Calculations on Fm-3m Li2Se(110) on F-43m CuI(110) with r2SCAN+rVV10 yield a work of separation of 0.777 J/m², a shortest distance across of 2.37 Å and an interface dipole of -0.680 eV.